Within LDA, BaSrAu2Sn (No. 5) (remark: doubtful: it includes the strain energy of another functional's geometry) is found to have a mixing energy relative to Ba2Au2Sn and Sr2Au2Sn in the Immm structure of 9.979 meV atom⁻¹.
ordered Ba0.5Sr1.5Au2Sn (No. 5) was studied in LDA (remark: doubtful: it includes the strain energy of another functional's geometry), where its mixing energy relative to Ba2Au2Sn and Sr2Au2Sn in the Immm structure equals 6.507 meV atom⁻¹.